{"compound": "ZnTe (F-43m) with In on 3.12% of the Zn sites (5.6×10²⁰ cm⁻³)", "system": "periodic array of neutral dopants, at the undoped r2SCAN+rVV10 lattice, no spin-orbit coupling", "method": "TASK on r²SCAN geometries", "remark": "not checked against measurements", "calculated mean energy of the majority-spin in-gap impurity band above the valence band maximum [eV]": 1.97, "calculated E_bottom(in-gap impurity band, majority spin) − EV [eV]": 1.71, "calculated energy above Ev of the top of the majority-spin impurity band in the band gap [eV]": 2.04, "occupied fraction of the impurity-derived majority-spin gap states [%]": 100, "In character of the majority-spin in-gap impurity band [%]": 28, "projection of the spin-up (majority) in-gap impurity band onto the atoms adjacent to In [%]": 56}
{"compound": "WCl5 on alpha-cristobalite SiO2(101) bearing 4.9 surface F per nm²", "system": "coverage 0.61 per nm², intact", "method": "rev-vdW-DF2//r²SCAN+rVV10", "remark": "not checked against measurements", "electronic adsorption energy ΔE_ads, exothermic negative [eV]": -0.33}
{"compound": "cubic diamond (C)", "system": "germanium–nitrogen complex (Ge(C)–N(C)), charge -1, Cs symmetry, local vibrational mode: the only one", "method": "PBEsol at r²SCAN's lattice", "mode frequency (harmonic) [cm^-1]": 1450}
{"compound": "ClF3 adsorbed on aminated monoclinic HfO2(001), with 3.8 bridging NH2 and 3.8 bridging OH per nm²", "system": "coverage 0.95 per nm², intact", "method": "r²SCAN+rVV10", "remark": "the surface is metastable, as it has a lower form; at best metastable, as a reacted form is lower in r2SCAN+rVV10", "E_def(surface) [eV]": 0.51, "E_def(adsorbate) [eV]": 0.38, "interaction energy of the strained adsorbate and surface in the distortion/interaction analysis [eV]": -1.77, "change in nonlocal dispersion energy on adsorption [eV]": -0.29, "ZPE change on adsorption [eV]": 0.02, "highest normal-mode wavenumber of the adsorbate in the harmonic approximation [cm^-1]": 627}
{"compound": "the gas-phase ion-pair formation e⁻ + B(iPr)3 → B(iPr)2⁺ + iPr⁻ + e⁻", "method": "ωB97M-V//ωB97X-D3(BJ)", "remark": "not checked against measurements", "thermochemical onset at 0 K [eV]": 10.01}
{"compound": "GaN:F (P6₃mc) with [F] = 6.1×10²⁰ cm⁻³ (1.39% of N sites)", "system": "periodic array of neutral dopants, at the undoped r2SCAN lattice, site symmetry m, no spin-orbit coupling", "method": "TASK on r²SCAN geometries", "remark": "not checked against measurements; another form is close in energy, and other methods may prefer it", "conduction band velocity normalized to the undoped band's at the level one electron per dopant would reach (corrected for the dopant array's band folding)": 0.91, "unfolded conduction band (CB) weight at the Fermi level for an electron density equal to the dopant density [%]": 89, "F character of the CB (at EF for 1 e⁻ per dopant) [%]": 0.4, "projection of the pristine host conduction band onto the atom the dopant replaces, at the Fermi energy assuming one electron per dopant [%]": 0.9}
{"compound": "surface step Al(C2H5)2* + Ti(CH3)Cl3* → Al(C2H5)2Cl* + Ti(CH3)Cl2* on the aluminum-terminated (110) face of Al3Ti", "method": "harmonic transition-state theory on r²SCAN+rVV10//rev-vdW-DF2", "remark": "the same calculation in rev-vdW-DF2 missed its lab check on barriers; may include the slab's own magnetism; further bonds break past the saddle", "log10 of the forward rate constant in site⁻¹ s⁻¹ at 200 °C and unit coverages": 6.9, "log10 of the forward rate constant in site⁻¹ s⁻¹ at 300 °C and unit coverages": 7.9, "log10 of the forward rate constant in site⁻¹ s⁻¹ at 400 °C and unit coverages": 8.6, "log10 of the reverse rate coefficient in s⁻¹ per surface site at 300 °C, for unit coverages of the reacting species": 10.0}
{"compound": "gallium zinc oxide (amorphous, 2 Ga per 1 Zn)", "system": "Zn atom (bonded to 4 O; 3.21 Å from the defect) at interstitial H (charge -1; as H on metal; nearest metals Ga at 1.6 Å, Zn at 1.8 Å, Ga at 2.9 Å, Ga at 3.2 Å and Zn at 3.2 Å)", "method": "LAK on r²SCAN geometries", "remark": "such values missed their lab check; a learned potential made the glass; usually not the lowest form at this charge", "⁶⁷Zn NQCC (C_Q) [MHz]": -16.9}
{"compound": "bare AlN(10-10)", "system": "Ru atom (bonded to 5 C, and to 2 N and 2 Al of the surface) of adsorbed RuCp2 (with a ligand detached from its metal), coverage 1.08 per nm²", "method": "r²SCAN on r²SCAN+rVV10 geometries", "remark": "partly dissociated, with a bond stretched by over 18%", "ground-state Bader charge of Ru [e]": 0.57, "final-state Bader charge of Ru, including the core-hole charge [e]": 0.34, "core-hole-induced increase in the adsorbate's Bader electron count (overestimates CT)": 0.50}
{"compound": "TiAlN2", "space_group": "I41/amd", "system": "gallium-on-titanium substitution (Ga(Ti)), an ordered alloy", "method": "PBEsol on r²SCAN geometries", "remark": "not checked against measurements", "dissolution energy of Ga with elemental bulk Ga and Ti as reference states [eV]": 3.67}
{"compound": "homogeneous gas reaction in which HfHF3 and SiH4 swap ligands to yield HfH2F2 and SiH3F", "method": "PW6B95-D3(BJ)//ωB97X-D3(BJ)", "remark": "not checked against measurements; the saddle lies below the separated products", "H(TS) − H(separated reactants) at 298 K on the singlet (S = 0) surface [kJ mol⁻¹]": 87.5}
{"compound": "ZrN(100), initially unterminated, after 4.8 N/nm² were exchanged for 2 O each", "system": "removal of one surface atom as Zr(g), 0.84 nm² cell", "method": "rev-vdW-DF2//r²SCAN+rVV10", "remark": "not checked against measurements; a rebuilt layer, which a real surface needn't reach; an upper bound", "removal energy of the most easily removed site found, with surface species providing any ligands [eV]": 7.96}
{"compound": "adsorbed Al(CH3CH(CH2)CH3)3 on the aluminum-terminated (100) surface of NiAl", "method": "rev-vdW-DF2", "remark": "some starts fell apart, so it may be short-lived", "minimum Al(ads)-Al(surf) bond distance [angstrom]": 2.62, "nearest-neighbour C_ads–Al_surf distance [angstrom]": 2.18, "longest aluminum-carbon bond length in the adsorbate [angstrom]": 2.28, "longest C-C bond length in the adsorbate [angstrom]": 1.55, "internal C-H bond length of the adsorbate [angstrom]": 1.14}
{"compound": "CH3CN* → CH2CN* + H* on the Ni/Si-terminated NiSi(010) surface (lattice parameters b < a < c)", "method": "rev-vdW-DF2", "remark": "not checked against measurements", "energy of reaction with all species adsorbed separately [eV]": 0.14}
{"compound": "oxygen vacancy near the a-SiO2/β-Ga2O3(-201) interface", "system": "0.4 Å into the amorphous SiO2 from interface 1, total charge 0, reaction: the O vacancy + H2 → 2 H on its cations", "method": "HISS", "remark": "one path at one site in one model; not checked against measurements", "activation energy of the forward reaction [eV]": 0.34, "energy of the transition state relative to the final state [eV]": 3.33, "energy difference between final and initial states, E_f − Ei [eV]": -3.00}
{"compound": "diamond cubic Si", "space_group": "Fd-3m", "system": "Bi on Si's site next to a vacancy of Si, charge +1, spin 1, about Cs symmetry, nucleus: Si with 3 Si at 2.34 to 2.37 Å and 1 Bi at 2.77 Å, 4.52 Å from the atom with the most spin", "method": "DD-PBE0 on HSE06 geometries", "remark": "the ground state is unsure", "net unpaired spin inside the atomic Voronoi polyhedron [electrons]": 0.033}